Relaxed structures from a DFT study of these cases:
- an O vacancy with added N near the interface of orthorhombic HfO2(100) on amorphous SiO2
- an O vacancy near the interface of orthorhombic HfO2(100) on amorphous SiO2

They can include metastable forms and reference structures, such as a clean host or a free molecule. Learned potentials proposed many of the starting structures, and made any amorphous part.

A periodic cell (Hf50NO173Si37, charge +4, net moment 1 μB), relaxed in HSE06:
261
Lattice="11.2608 0 0 0.0512 11.2991 0 0 0 25.829" pbc="T T T"
O 11.143 10.237 0.041
O 6.699 1.087 0.126
O 2.835 6.019 0.135
O 4.912 7.67 0.202
O 9.257 1.891 0.26
O 0.301 6.744 0.31
O 7.221 8.84 0.272
O 4.851 4.136 0.425
O 2.432 10.92 0.373
Hf 2.416 1.829 0.894
Hf 9.071 4.093 0.897
Hf 1.069 4.931 0.856
Hf 3.537 9.288 1.024
Hf 11.249 8.565 1.145
Hf 4.606 5.89 1.212
Hf 6.803 10.693 1.209
Hf 5.893 2.784 1.317
Hf 10.424 0.606 1.393
Hf 8.191 7.377 1.381
O 4.232 1.598 1.775
O 10.861 3.706 1.822
O 8.752 10.695 1.755
O 6.529 6.19 1.873
O 1.845 8.437 1.895
O 0.945 1.099 2.434
O 7.682 3.331 2.396
O 2.031 3.409 2.41
O 5.348 10.075 2.401
O 9.899 7.906 2.535
O 8.852 5.596 2.577
O 4.16 7.915 2.636
O 6.489 1.024 2.703
O 3.28 5.59 2.658
O 11.008 10.188 2.661
O 0.746 6.124 2.953
O 7.497 8.608 3.016
O 3.034 10.694 3.026
O 9.781 1.628 3.095
O 5.321 3.948 3.057
Hf 4.609 0.521 3.549
Hf 0.282 2.842 3.544
Hf 7.027 5.098 3.59
Hf 2.419 7.301 3.556
Hf 9.242 9.662 3.653
Hf 5.639 8.567 3.922
Hf 1.275 10.84 3.93
Hf 7.94 1.82 3.956
Hf 3.44 4.059 3.958
Hf 10.28 6.282 3.961
O 3.499 1.965 4.462
O 10.33 4.229 4.511
O 5.833 6.512 4.5
O 1.294 8.759 4.528
O 8.102 11.069 4.531
O 0.535 1.293 5.003
O 7.31 3.568 5.04
O 9.561 8.082 5.035
O 5.075 10.331 5.019
O 2.768 5.816 5.105
O 1.683 3.557 5.197
O 8.454 5.815 5.214
O 10.685 10.344 5.238
O 6.175 1.312 5.29
O 3.951 8.065 5.257
O 9.152 2.035 5.741
O 4.68 4.264 5.715
O 0.186 6.524 5.731
O 6.947 8.807 5.71
O 2.474 11.053 5.721
Hf 2.306 1.802 6.191
Hf 9.116 4.077 6.212
Hf 4.594 6.322 6.21
Hf 0.083 8.604 6.199
Hf 6.868 10.862 6.206
Hf 10.338 0.632 6.535
Hf 8.125 7.406 6.534
Hf 5.899 2.9 6.572
Hf 1.384 5.133 6.585
Hf 3.674 9.658 6.554
O 6.426 6.245 7.15
O 4.132 1.801 7.181
O 10.916 4.003 7.172
O 1.909 8.593 7.197
O 8.657 10.809 7.185
O 0.836 1.147 7.564
O 9.877 7.956 7.629
O 7.659 3.459 7.696
O 3.158 5.661 7.676
O 5.435 10.229 7.656
O 11.014 10.169 7.807
O 6.539 1.197 7.919
O 1.999 3.386 7.879
O 8.81 5.691 7.854
O 4.299 7.955 7.852
O 9.767 1.774 8.4
O 5.311 3.979 8.391
O 0.787 6.307 8.37
O 7.556 8.527 8.381
O 3.11 10.81 8.358
Hf 4.747 0.704 8.808
Hf 7.011 5.197 8.839
Hf 2.478 7.452 8.798
Hf 9.226 9.711 8.829
Hf 0.183 2.905 8.857
Hf 1.228 10.847 9.049
Hf 3.477 4.019 9.176
Hf 10.193 6.451 9.165
Hf 5.737 8.677 9.189
Hf 7.94 1.94 9.276
O 5.807 6.595 9.767
O 3.588 1.983 9.937
O 10.451 4.451 9.902
O 1.35 8.777 9.879
O 8.255 11.22 9.964
O 0.658 1.283 10.066
O 2.759 5.813 10.207
O 9.66 8.155 10.236
O 5.135 10.489 10.247
O 7.356 3.723 10.388
O 8.403 5.986 10.438
O 10.7 10.397 10.356
O 1.676 3.545 10.539
O 4.001 8.197 10.465
O 6.236 1.486 10.592
O 2.242 10.959 10.945
O 4.675 4.296 10.981
O 6.934 8.947 11.048
O 9.246 2.255 11.071
O 0.232 6.676 11.239
Hf 4.494 6.291 11.266
Hf 2.205 1.645 11.404
Hf 11.271 8.735 11.446
Hf 9.093 4.286 11.464
Hf 3.765 9.931 11.64
Hf 6.875 11.002 11.624
Hf 10.04 0.502 11.673
Hf 1.371 5.175 11.691
Hf 7.993 7.478 11.949
Hf 6.006 3.03 12.047
O 6.066 6.282 12.467
O 0.373 1.567 12.565
O 10.967 4.156 12.604
O 8.508 11.208 12.617
O 3.5 0.714 12.782
O 9.625 8.275 12.786
O 3.012 8.402 12.771
O 2.887 5.961 12.868
O 8.758 5.738 12.972
N 1.878 8.986 13.034
O 5.26 10.272 13.021
O 10.875 10.281 12.989
O 6.089 1.235 13.066
O 1.976 3.391 13.226
O 7.681 3.616 13.17
Si 0.375 2.926 13.42
O 4.556 3.327 13.44
Si 4.83 0.44 13.724
O 7.165 7.979 13.777
Si 10.046 9.283 14.009
Si 6.136 6.811 14.053
Si 8.078 4.879 14.2
O 2.013 9.653 14.206
Si 3.264 3.486 14.356
Si 3.205 6.341 14.479
O 4.638 7.072 14.559
O 11.081 2.687 14.841
O 6.732 5.528 14.823
O 11.157 8.413 14.815
O 3.156 4.882 15.14
O 8.928 9.629 15.093
O 4.683 0.58 15.323
O 2.135 7.237 15.251
O 2.858 2.304 15.363
O 9.098 4.838 15.425
Si 1.371 8.637 15.386
O 0.312 0.279 15.976
Si 11.032 1.788 16.193
Si 4.053 1.744 16.329
O 9.305 7.339 16.435
O 9.469 1.64 16.508
O 5.026 3.041 16.451
Si 8.928 8.922 16.59
Si 9.43 5.755 16.764
O 1.415 9.376 16.793
O 10.855 5.154 17.238
Si 0.278 10.491 17.203
O 0.568 2.689 17.258
O 7.439 3.001 17.279
O 7.489 9.11 17.316
O 10.123 9.717 17.354
Si 5.976 3.491 17.703
O 3.584 1.321 17.811
Si 8.678 2.148 17.823
O 8.481 5.459 17.998
O 5.977 5.06 18.105
Si 11.075 3.815 18.158
O 0.495 0.091 18.505
O 8.181 0.854 18.616
O 9.702 3.093 18.651
Si 6.881 8.851 18.828
Si 7.222 5.742 18.94
O 5.492 2.627 18.965
O 5.288 8.979 19.145
O 7.189 7.318 19.163
Si 4.163 1.782 19.299
O 0.709 4.191 19.411
O 1.215 6.812 19.653
O 7.624 9.886 19.809
O 0.579 9.319 19.864
Si 0.198 10.862 20.007
Si 8.394 11.287 19.965
O 4.598 0.474 20.102
O 3.233 2.646 20.315
O 9.914 10.988 20.316
O 7.416 5.042 20.372
Si 1.154 5.369 20.387
Si 1.466 8.165 20.507
O 3.005 8.63 20.458
Si 4.6 8.727 20.61
O 2.637 5.1 20.924
O 0.938 0.393 21.111
O 5.069 4.287 21.136
O 7.806 0.887 21.158
O 5.168 7.391 21.324
Si 3.553 3.871 21.366
Si 4.625 0.139 21.692
Si 6.55 4.587 21.657
O 0.164 5.461 21.665
O 5.006 9.871 21.687
O 0.884 7.952 22.007
O 7.195 3.244 22.249
O 3.206 0.402 22.353
Si 7.156 1.649 22.379
Si 1.64 0.627 22.524
O 5.662 1.059 22.521
O 6.446 5.722 22.811
Si 0.369 6.619 22.776
Si 5.444 6.99 22.863
O 3.363 3.626 22.965
O 1.355 2.103 23.126
O 4.062 6.701 23.643
O 10.279 6.742 23.643
O 1.19 10.852 23.642
O 8.04 1.362 23.72
O 6.176 8.183 23.716
O 1.557 6.279 23.809
Si 2.501 2.814 24.057
Si 2.78 6.967 24.61
O 3.308 1.726 24.923
Si 7.894 1.909 25.199
Si 10.108 6.422 25.222
O 2.61 8.484 25.155
Si 5.867 8.678 25.193
Si 1.129 11.063 25.214
O 1.867 3.558 25.426
O 10.61 4.766 25.459
O 7.411 3.407 25.586
O 5.199 10.102 25.595
O 0.583 1.231 25.748
O 8.581 5.878 25.809
O 9.624 7.971 25.826

A periodic cell (Hf50NO173Si37, charge +3), relaxed in HSE06:
261
Lattice="11.2608 0 0 0.0512 11.2991 0 0 0 25.829" pbc="T T T"
O 9.617 7.975 0.003
O 11.143 10.228 0.023
O 6.692 1.087 0.129
O 2.849 6.014 0.139
O 4.926 7.649 0.199
O 9.249 1.911 0.296
O 0.307 6.756 0.317
O 7.218 8.846 0.264
O 4.842 4.136 0.423
O 2.423 10.909 0.377
Hf 2.391 1.825 0.914
Hf 9.06 4.109 0.921
Hf 1.069 4.944 0.887
Hf 3.526 9.269 1.018
Hf 4.597 5.879 1.242
Hf 11.228 8.571 1.16
Hf 6.777 10.69 1.221
Hf 5.87 2.786 1.33
Hf 10.408 0.6 1.398
Hf 8.172 7.379 1.383
O 8.728 10.699 1.75
O 4.205 1.605 1.794
O 10.849 3.71 1.835
O 6.523 6.187 1.881
O 1.834 8.433 1.878
O 0.917 1.091 2.438
O 7.654 3.329 2.412
O 2.003 3.388 2.423
O 5.311 10.07 2.405
O 9.865 7.908 2.539
O 3.218 5.573 2.639
O 8.831 5.59 2.575
O 4.142 7.889 2.623
O 6.456 1.02 2.704
O 10.978 10.188 2.654
O 0.707 6.126 2.944
O 5.284 3.976 3.044
O 7.459 8.617 3.004
O 3.004 10.694 3.042
O 9.751 1.617 3.101
Hf 4.579 0.517 3.568
Hf 0.245 2.829 3.563
Hf 7.004 5.093 3.607
Hf 2.393 7.297 3.56
Hf 9.205 9.667 3.658
Hf 5.606 8.564 3.93
Hf 1.245 10.829 3.944
Hf 7.905 1.811 3.971
Hf 3.405 4.05 3.965
Hf 10.246 6.279 3.969
O 3.479 1.956 4.488
O 10.295 4.224 4.52
O 5.8 6.509 4.503
O 1.224 8.747 4.494
O 8.04 11.059 4.53
O 0.5 1.276 5.014
O 7.26 3.555 5.048
O 9.504 8.078 5.028
O 5.032 10.324 5.04
O 2.721 5.795 5.077
O 1.648 3.521 5.187
O 8.408 5.807 5.21
O 3.895 8.056 5.227
O 10.633 10.342 5.222
O 6.119 1.308 5.291
O 9.102 2.02 5.739
O 4.641 4.251 5.717
O 0.14 6.516 5.716
O 6.892 8.803 5.705
O 2.443 11.032 5.731
Hf 2.281 1.773 6.226
Hf 9.051 4.061 6.224
Hf 4.54 6.319 6.212
Hf 11.282 8.605 6.188
Hf 6.808 10.868 6.227
Hf 8.057 7.402 6.538
Hf 10.305 0.625 6.551
Hf 5.828 2.876 6.61
Hf 1.308 5.08 6.555
Hf 3.647 9.635 6.581
O 1.876 8.553 7.115
O 10.846 3.956 7.165
O 6.367 6.236 7.169
O 8.616 10.787 7.159
O 4.081 1.813 7.26
O 0.8 1.115 7.58
O 3.08 5.62 7.613
O 9.815 7.945 7.611
O 7.588 3.459 7.721
O 5.402 10.206 7.708
O 8.745 5.671 7.839
O 4.286 7.904 7.813
O 10.981 10.156 7.779
O 6.485 1.166 7.907
O 1.909 3.355 7.865
O 0.703 6.226 8.309
O 9.698 1.747 8.381
O 5.251 4.017 8.42
O 7.48 8.52 8.368
O 3.064 10.76 8.367
Hf 2.395 7.363 8.674
Hf 9.156 9.715 8.804
Hf 4.725 0.622 8.93
Hf 0.119 2.846 8.868
Hf 6.938 5.219 8.861
Hf 10.145 6.411 9.129
Hf 1.207 10.785 9.083
Hf 3.405 3.899 9.18
Hf 7.849 1.953 9.294
Hf 5.688 8.712 9.283
O 1.188 8.712 9.719
O 3.443 1.879 9.928
O 10.408 4.429 9.884
O 5.826 6.632 9.949
O 8.233 11.262 9.948
O 0.584 1.206 10.083
O 3.709 8.103 10.144
O 2.683 5.703 10.154
O 9.609 8.129 10.2
O 10.61 10.355 10.282
O 7.262 3.761 10.443
O 8.387 5.977 10.403
O 5.024 10.416 10.379
O 6.131 1.473 10.517
O 1.565 3.46 10.541
O 9.19 2.267 11.016
O 4.455 4.144 10.994
O 7.019 9.026 10.967
O 2.162 10.858 11.104
O 0.155 6.641 11.173
Hf 4.351 6.214 11.309
Hf 11.223 8.7 11.322
Hf 2.122 1.573 11.443
Hf 9.051 4.278 11.457
N 3.186 8.062 11.465
Hf 9.941 0.477 11.585
Hf 1.29 5.135 11.641
Hf 6.764 11.05 11.613
Hf 8.033 7.505 11.828
Hf 5.93 3.296 12.17
O 4.388 8.112 12.252
Hf 3.537 10.011 12.382
O 0.226 1.537 12.565
O 10.913 4.146 12.607
O 5.8 5.487 12.606
O 8.465 11.158 12.584
O 9.594 8.302 12.752
O 10.946 10.267 12.831
O 3.511 0.829 12.924
O 8.766 5.795 12.922
O 2.727 5.887 12.911
O 6.146 1.451 13.027
O 1.907 3.243 13.211
O 7.837 3.618 13.228
O 5.376 10.494 13.224
Si 0.281 2.889 13.412
O 6.822 7.69 13.397
O 4.47 3.291 13.616
Si 4.943 0.702 13.804
Si 10.149 9.312 13.915
O 2.482 9.52 13.928
Si 6.023 6.434 13.96
Si 8.237 4.906 14.204
Si 3.099 3.396 14.41
Si 3.089 6.194 14.518
O 4.606 6.696 14.646
O 0.135 8.523 14.564
O 11.046 2.736 14.872
O 6.918 5.508 14.92
Si 1.648 8.757 15.082
O 9.067 9.603 15.06
O 2.817 4.767 15.188
O 2.176 7.252 15.248
O 4.853 0.812 15.407
O 9.315 4.914 15.385
O 2.784 2.229 15.469
O 0.316 0.355 15.932
Si 10.987 1.825 16.209
Si 4.064 1.86 16.409
O 9.526 7.384 16.403
O 9.427 1.659 16.549
O 4.903 3.249 16.544
O 1.636 9.499 16.506
Si 9.122 8.95 16.581
Si 9.557 5.808 16.751
Si 0.502 10.502 17.083
O 7.394 3.123 17.215
O 0.515 2.671 17.324
O 10.927 5.182 17.328
O 10.347 9.73 17.302
O 7.699 9.125 17.35
Si 5.956 3.643 17.72
Si 8.6 2.246 17.81
O 3.656 1.376 17.885
O 8.502 5.556 17.912
O 6.005 5.205 18.14
Si 11.063 3.823 18.218
O 0.927 11.257 18.436
O 8 1.018 18.645
O 9.634 3.171 18.655
Si 7.304 5.821 18.938
Si 7.036 8.903 18.851
O 5.535 2.763 19
O 5.427 9.007 19.14
Si 4.252 1.852 19.346
O 7.349 7.385 19.255
O 0.7 4.157 19.484
O 1.239 6.805 19.671
O 7.761 9.967 19.817
Si 8.425 0.106 19.907
Si 0.335 10.883 19.905
O 10.055 11.248 19.934
O 0.523 9.298 19.969
O 4.736 0.542 20.118
O 7.473 5.051 20.343
O 3.296 2.662 20.381
Si 1.164 5.367 20.416
O 3.046 8.657 20.353
Si 1.51 8.168 20.511
Si 4.648 8.739 20.561
O 2.643 5.102 20.966
O 1.005 0.381 21.09
O 8.026 0.879 21.24
O 5.096 4.349 21.175
O 5.171 7.399 21.306
Si 3.59 3.901 21.42
Si 6.605 4.612 21.635
Si 4.699 0.153 21.692
O 0.163 5.481 21.683
O 5.025 9.875 21.657
O 1.021 7.926 22.042
O 7.237 3.25 22.204
O 3.275 0.433 22.344
Si 7.255 1.657 22.382
Si 1.7 0.635 22.508
O 5.777 1.024 22.518
O 6.518 5.762 22.78
Si 0.417 6.622 22.8
Si 5.466 6.995 22.843
O 3.404 3.646 23.016
O 1.401 2.112 23.108
O 4.092 6.668 23.627
O 1.238 10.869 23.632
O 10.323 6.774 23.658
O 6.167 8.2 23.705
O 8.095 1.412 23.752
O 1.586 6.23 23.833
Si 2.516 2.822 24.083
Si 2.815 6.943 24.606
O 3.306 1.722 24.946
O 2.647 8.468 25.126
Si 7.891 1.925 25.233
Si 10.116 6.431 25.232
Si 5.862 8.673 25.192
Si 1.13 11.062 25.207
O 1.861 3.554 25.447
O 10.609 4.777 25.479
O 7.396 3.419 25.609
O 5.188 10.094 25.598
O 0.57 1.225 25.743
O 8.579 5.885 25.804

A periodic cell (Hf50NO173Si37, charge +3), relaxed in HSE06:
261
Lattice="11.2608 0 0 0.0512 11.2991 0 0 0 25.829" pbc="T T T"
O 9.615 7.975 -0.002
O 11.137 10.233 0.029
O 6.683 1.089 0.139
O 2.839 6.015 0.154
O 4.91 7.657 0.215
O 9.242 1.908 0.292
O 0.297 6.752 0.32
O 7.21 8.843 0.273
O 4.833 4.138 0.434
O 2.42 10.915 0.38
Hf 2.392 1.829 0.913
Hf 9.056 4.109 0.921
Hf 1.059 4.938 0.881
Hf 3.521 9.281 1.04
Hf 11.23 8.572 1.156
Hf 6.78 10.692 1.225
Hf 5.867 2.788 1.338
Hf 4.594 5.881 1.25
Hf 10.407 0.605 1.402
Hf 8.175 7.379 1.385
O 4.206 1.601 1.788
O 10.847 3.706 1.831
O 8.731 10.698 1.754
O 6.522 6.187 1.879
O 1.827 8.434 1.895
O 0.921 1.096 2.439
O 7.658 3.331 2.414
O 2.004 3.401 2.424
O 5.319 10.068 2.409
O 9.874 7.907 2.54
O 8.835 5.594 2.572
O 4.133 7.904 2.648
O 6.458 1.023 2.712
O 3.237 5.582 2.669
O 10.982 10.188 2.66
O 0.717 6.123 2.955
O 7.468 8.61 3.014
O 3.008 10.69 3.032
O 9.756 1.621 3.103
O 5.288 3.968 3.055
Hf 4.582 0.515 3.568
Hf 0.249 2.839 3.565
Hf 7.009 5.098 3.608
Hf 2.389 7.297 3.574
Hf 9.214 9.66 3.667
Hf 5.613 8.562 3.942
Hf 1.248 10.833 3.942
Hf 7.911 1.814 3.976
Hf 3.408 4.056 3.979
Hf 10.252 6.282 3.974
O 3.473 1.961 4.471
O 10.29 4.226 4.507
O 5.795 6.504 4.498
O 1.252 8.752 4.522
O 8.059 11.061 4.529
O 0.505 1.285 5.01
O 7.27 3.563 5.049
O 9.523 8.08 5.041
O 5.036 10.327 5.031
O 2.73 5.812 5.117
O 1.659 3.543 5.213
O 8.417 5.817 5.202
O 10.655 10.338 5.234
O 6.144 1.306 5.298
O 3.928 8.057 5.276
O 9.117 2.028 5.745
O 4.641 4.259 5.722
O 0.149 6.515 5.729
O 6.905 8.803 5.709
O 2.439 11.046 5.723
Hf 2.283 1.788 6.215
Hf 9.064 4.077 6.223
Hf 4.561 6.312 6.231
Hf 0.044 8.599 6.216
Hf 6.824 10.858 6.227
Hf 10.307 0.623 6.541
Hf 5.848 2.885 6.604
Hf 1.347 5.124 6.604
Hf 8.079 7.403 6.553
Hf 3.635 9.653 6.582
O 10.883 3.971 7.14
O 6.387 6.23 7.143
O 4.094 1.776 7.19
O 1.884 8.557 7.162
O 8.629 10.797 7.157
O 0.805 1.147 7.581
O 9.835 7.948 7.637
O 7.617 3.435 7.703
O 3.13 5.66 7.696
O 5.395 10.23 7.68
O 8.75 5.67 7.824
O 10.985 10.168 7.802
O 6.482 1.196 7.93
O 1.955 3.401 7.934
O 4.252 7.972 7.9
O 0.752 6.283 8.34
O 9.731 1.722 8.402
O 5.256 3.981 8.401
O 7.497 8.536 8.373
O 3.054 10.813 8.353
Hf 2.437 7.441 8.798
Hf 9.171 9.723 8.835
Hf 4.706 0.678 8.859
Hf 0.12 2.896 8.856
Hf 6.968 5.181 8.853
Hf 1.18 10.871 9.078
Hf 3.425 4.051 9.241
Hf 10.15 6.421 9.158
Hf 7.906 1.907 9.292
Hf 5.693 8.704 9.251
O 5.785 6.621 9.739
O 10.283 4.346 9.786
O 1.281 8.78 9.792
O 3.554 2.022 9.93
O 8.082 11.168 9.869
O 0.621 1.331 10.12
O 9.571 8.163 10.241
O 2.734 5.872 10.265
O 10.645 10.433 10.35
O 5.036 10.482 10.312
O 7.335 3.692 10.393
O 8.353 5.97 10.42
O 6.187 1.475 10.605
O 3.949 8.197 10.585
O 1.698 3.645 10.699
O 2.234 11.002 10.932
O 4.71 4.316 10.985
O 11.254 6.49 11.001
O 9.22 2.204 11.114
O 6.901 8.936 11.059
Hf 4.534 6.31 11.294
Hf 2.215 1.67 11.422
Hf 9.087 4.27 11.446
Hf 11.261 8.641 11.388
Hf 6.842 10.972 11.626
Hf 10.151 0.512 11.741
Hf 1.4 5.363 11.817
Hf 3.623 9.876 11.807
Hf 8.058 7.509 11.924
Hf 5.993 3.01 12.048
O 6.116 6.412 12.47
O 8.555 11.135 12.521
O 0.454 1.656 12.648
O 10.943 4.214 12.594
O 1.333 7.658 12.632
N 2.309 8.599 12.709
O 3.477 0.737 12.816
O 9.703 8.251 12.816
O 8.75 5.752 12.943
O 3.153 5.986 12.919
O 11.006 10.253 12.964
O 6.096 1.204 13.082
O 5.211 10.25 13.087
O 7.639 3.645 13.184
O 4.497 3.267 13.399
O 1.908 3.659 13.425
Si 0.366 3.039 13.476
Si 4.813 0.441 13.74
O 7.284 8.073 13.776
O 2.315 9.403 13.928
Si 6.215 6.949 14.05
Si 10.182 9.273 14.005
Si 8.062 4.923 14.18
Si 3.294 3.566 14.401
Si 3.389 6.387 14.525
O 4.735 7.278 14.584
O 6.744 5.624 14.81
O 10.97 2.726 14.853
O 0.046 8.49 14.857
O 9.078 9.664 15.101
O 3.452 4.941 15.211
Si 1.593 8.644 15.217
O 4.662 0.609 15.338
O 2.234 7.175 15.289
O 2.86 2.385 15.405
O 9.093 4.875 15.403
O 0.374 0.337 15.929
Si 11.012 1.801 16.189
Si 4.061 1.785 16.333
O 5.069 3.056 16.439
O 9.408 7.361 16.417
O 9.474 1.572 16.586
Si 9.113 8.958 16.593
O 1.704 9.496 16.569
Si 9.467 5.777 16.736
Si 0.517 10.49 17.099
O 7.471 3.078 17.247
O 10.876 5.141 17.212
O 0.554 2.681 17.27
O 10.376 9.69 17.321
O 7.695 9.171 17.37
Si 6.001 3.546 17.683
O 3.608 1.372 17.822
Si 8.657 2.183 17.839
O 8.52 5.508 17.98
O 6.008 5.12 18.08
Si 11.078 3.824 18.159
O 0.901 11.277 18.447
O 8.015 0.974 18.67
O 9.698 3.117 18.662
Si 7.261 5.782 18.921
Si 7.014 8.9 18.85
O 5.509 2.705 18.96
O 7.262 7.354 19.182
O 5.41 9.038 19.15
Si 4.199 1.829 19.297
O 0.717 4.216 19.405
O 1.257 6.833 19.662
Si 8.415 0.063 19.941
O 7.759 9.918 19.855
Si 0.327 10.887 19.918
O 0.533 9.307 19.977
O 10.043 11.216 19.982
O 4.651 0.518 20.088
O 3.259 2.661 20.331
O 7.426 5.059 20.345
Si 1.173 5.387 20.387
O 3.048 8.683 20.381
Si 1.517 8.182 20.525
Si 4.65 8.763 20.579
O 2.649 5.104 20.938
O 0.994 0.396 21.094
O 5.085 4.295 21.163
O 8.001 0.85 21.258
O 5.169 7.417 21.317
Si 3.568 3.881 21.391
Si 6.579 4.601 21.641
Si 4.667 0.171 21.675
O 0.175 5.482 21.66
O 5.034 9.9 21.671
O 1.02 7.923 22.049
O 7.255 3.256 22.203
O 3.255 0.44 22.352
Si 7.235 1.663 22.379
Si 1.68 0.638 22.517
O 5.736 1.078 22.474
O 6.473 5.745 22.788
Si 0.416 6.611 22.795
Si 5.448 6.998 22.854
O 3.373 3.634 22.987
O 1.372 2.11 23.119
O 4.071 6.684 23.636
O 10.318 6.759 23.65
O 1.224 10.865 23.637
O 6.161 8.192 23.72
O 8.058 1.402 23.756
O 1.576 6.224 23.841
Si 2.5 2.821 24.076
Si 2.797 6.948 24.622
O 3.297 1.727 24.939
O 2.621 8.47 25.149
Si 7.879 1.925 25.236
Si 10.11 6.429 25.228
Si 5.852 8.673 25.205
Si 1.125 11.065 25.212
O 1.856 3.559 25.442
O 10.602 4.773 25.474
O 7.389 3.421 25.613
O 5.181 10.097 25.605
O 0.568 1.23 25.747
O 8.575 5.886 25.802
